According to r²SCAN, YCaSe₂F (space group P4/nmm) has an EFG tensor eigenvalue Vzz for Ca of 1.62 ×10²¹ V/m², an electric field gradient asymmetry η at the calcium nucleus of 0.00, a magnitude of e²qQ/h at the Ca site of 1.60 MHz, a highest Ca NQR frequency of 0.343 MHz, an EFG tensor eigenvalue Vzz for Y of -5.93 ×10²¹ V/m² and an electric field gradient asymmetry η at the yttrium nucleus of 0.00.

According to r²SCAN+rVV10, indium bismuthide (InBi) (space group P6₃/m) has a distance between nearest indium atoms of 3.08 Å and a minimum In–Bi interatomic distance of 3.12 Å.

According to r²SCAN, Pt₆Ca₂As (space group C2/m) has a volume per atom of 18.1 A^3/atom.

According to r²SCAN, Y2NiRh4B4 (space group Fmmm) has an EFG tensor eigenvalue Vzz for B of 0.71 ×10²¹ V/m², an electric field gradient asymmetry η at the boron nucleus of 0.60, a magnitude of e²qQ/h at the B site of 0.695 MHz and a highest B NQR frequency of 0.367 MHz.

At the r²SCAN level, Al₃AuCuNiZr₃ (space group P6̄) shows a mean Bader charge on zirconium atoms of 1.54 e, a mean Bader charge on nickel atoms of -2.88 e, a mean Bader charge on copper atoms of -2.09 e, a mean Bader charge on gold atoms of -2.86 e and a mean Bader charge on aluminum atoms of 1.07 e.

At the r²SCAN level, cobalt iodate (Co(IO₃)₂) (space group P2₁) shows a μ_0M_s of 0.26 T.

According to r²SCAN, AuGeTe (space group Pca2₁) has a mean Bader charge on gold atoms of -0.46 e, a mean Bader charge on germanium atoms of 0.53 e and a mean Bader charge on tellurium atoms of -0.08 e.

According to r²SCAN, La8Y2Mg (space group C2/m) has a DOS(EF) of 1.34 per eV per atom.

According to r²SCAN+U+rVV10, Fe₂CdI₆Cl₂ (space group P3̄) has an E_form of -0.49 eV per atom.

At the r²SCAN level, Pt₃Si (space group P4/mbm) shows a volume per atom of 14.7 A^3/atom.

At the r²SCAN level, AuNi₈ (space group I4/mmm) shows a ρλ along the worst axis of 6.88 ×10⁻¹⁶ Ω m² and a spin polarization P of the electric current of 57 %.

According to r²SCAN, Pd₂MgLaP₂ (space group P3̄m1) has an average atomic basin volume of lanthanum from Bader analysis of 20.8 Å³, an average atomic basin volume of magnesium from Bader analysis of 5.8 Å³, an average atomic basin volume of palladium from Bader analysis of 20.8 Å³ and an average atomic basin volume of phosphorus from Bader analysis of 21.2 Å³.

According to r²SCAN+rVV10, Ba8As5Cl (space group I-4) has a m*_DOS (electrons) of 0.73 m0, an effective density of states in the conduction band at 300 K of 1.6e+19 per cm³, an energy offset of the second conduction band from the first of 0.05 eV, a mh of 1.1 m0, a valence-band density-of-states effective mass of 1.8 m0 and a 300 K effective density of valence-band states NV of 5.8e+19 per cm³.

At the r²SCAN+rVV10 level, C₁₁H₁₁NO₃ (space group P1̄) shows a minimum H–N interatomic distance of 1.04 Å, a minimum C–H interatomic distance of 1.08 Å, a minimum C–O interatomic distance of 1.20 Å, a distance between nearest carbon atoms of 1.34 Å and a minimum C–N interatomic distance of 1.36 Å.

According to r²SCAN+rVV10, CuBi₂Sr₂O₆ (space group Cccm) has a net magnetic moment μ of 0.00 Bohr magnetons per atom.

According to r²SCAN, Pt₂YCa (space group Pmn2₁) has a shear modulus G of 33.8 GPa, a Young's modulus of 89.7 GPa, a transverse contraction ratio of 0.33, a density of 9.56 g/cm³, a bulk modulus (K) of 84.0 GPa and an AU of 0.53.